Calculated properties

DFT (r2SCAN) predicts that a pair of substitutional Al and Mo atoms on the Cu sublattice of Cu [Fm-3m, cubic] (supercell, N_sites = 108) has an Al–Mo distance in the lowest-energy configuration found of 2.64 angstrom.